DFT results

RuO2 (Pnma) (no spin) was studied in DFT (r2SCAN), where its volumetric mass density equals 6.39 g/cm3, its cohesive energy (E_coh) equals 5.06 eV per atom and its DOS at E_F equals 0.399 per eV per atom. In experiments on RuO2 (P42/mnm), the cohesive energy is 5.02 eV per atom (heats of formation). In experiments on RuO2 (tetragonal, P42/mnm), the density is 6.97 g/cm³ (relative density). Ac2SbI3 (Pc) was studied in r2SCAN+D4, where its theoretical electronic band gap equals 1.23 eV.